DFT results

formula	system	functional	result
aqueous [NbF4(OH)(H2O)]	distorted octahedral, singlet	ωB97M-V/SMD//B3LYP-D4 with no outer waters	Nb–F Wiberg bond index (min) 0.70; highest Wiberg bond index (WBI) between Nb and F 0.71; niobium–hydroxo Wiberg bond order (WBO) 1.20; Nb–OH2 Wiberg bond index 0.28
[NbOF$_{2}$(OH)$_{2}$(H$_{2}$O)]⁻(aq)	dist. oct., spin mult. 1	ωB97M-V/SMD//B3LYP-D4 with no outer waters	Nb–F Wiberg bond index (min) 0.54; highest Wiberg bond index (WBI) between Nb and F 0.56; Nb–oxo Wiberg bond index 1.75; minimum niobium–hydroxide Wiberg bond index 0.71; max. WBI(Nb–OH) 0.78; Nb–OH2 Wiberg bond index 0.15